Computed values

1. HgCd5Se3Te3 (space group P3m1, No. 156), neutral Te-site vacancy (VTe) (site 2 of 3), 36-site supercell: DFT-HSE06 calculated widest DOS gap near the Fermi level EF 1.053 eV, calculated energy gap between occupied and unoccupied states 1.053 eV
2. Co3Si (space group I4/mcm, No. 140), (101) surface plane, 4.0 Å thick: DFT-r2SCAN net spin moment 1.3 μ_B/atom
3. Cd2HgZn2Se5 (space group R3m): DFT-HSE06 formation energy -0.7 eV atom⁻¹
4. Mn3Co3Si2 (space group R3m), (11-20) surface, 5.9 Å film: DFT-PBEsol (remark: doubtful: the cells may be in different spin or electronic states, so their differences needn't come from the stated change) E_vac − EF 4.9 eV
5. Al3P2Sb (space group Imm2, No. 44): DFT-r2SCAN formation energy -0.5 eV atom⁻¹
6. Sn2Rh3Y (space group P6mm, No. 183), Sb substitutional on Sn (SbSn), 1 out of 12: DFT-r2SCAN N(E) within ~0.4 eV of EF 0.298 states/eV per atom
7. Pd12Zr3Sc (space group P4/mmm, No. 123), neutral Zr-site vacancy (VZr) (site 2 of 2), 32-site supercell: DFT-PBEsol N(E) within ~0.4 eV of EF 0.548 states/eV per atom
8. Fe2CoPt3, (010) film, about 11 Å thick ({110} on the underlying tetragonal axes), with Cu for the outermost Fe: DFT-PBEsol net spin moment 1.3 μ_B/atom
9. ilmenite-type zinc metastannate: MACE-MPA-0 (machine-learned potential) V/N 12 Å³/atom
10. chromium diphosphide (space group C2/m, No. 12), (100) surface plane, 14.1 Å thick: DFT-r2SCAN N(E) within ~0.2 eV of EF 0.340 states/eV per atom
11. GaAl3As4 (space group I-42m), neutral As vacancy, 32-atom cell: WC (remark: doubtful: the moment doesn't fit the electron count, so bands are partly filled on this k-mesh) net spin magnetization integrated over the cell 0.696 Bohr magnetons, maximum spin magnetic moment on a single atom 0.134 Bohr magnetons
12. double perovskite ReCoBa2O6, neutral Co-site vacancy (VCo), vs. pure elements, 40 atoms/cell: vdW-DF2 (remark: not the ground state; doubtful: it includes the strain energy of another functional's geometry) defect formation enthalpy ΔHf 0.6 eV
13. CrInO2 (space group R-3m, No. 166), Mg substitutional on In (MgIn), 1 out of 7: rMS-RPBEl N(E) within ~0.4 eV of EF 0.251 states/eV per atom, DOS spin polarization near EF 83.59 %, net spin magnetization integrated over the cell 20.36 Bohr magnetons, maximum spin magnetic moment on a single atom 2.826 Bohr magnetons
14. Pd4Cu (space group I4/mmm), (110) surface, 7.7 Å film: r²SCAN+D3(BJ) E_vac − EF 5.1 eV
15. RuCoNi (space group I4mm): DFT-PBEsol (remark: doubtful) net spin moment 0.4 μ_B/atom
16. Hf3Ge2 (space group P4/mbm, No. 127), Re substitutional on Ge (ReGe), 1 out of 12: DFT-r2SCAN ΔE_sub 2.3 eV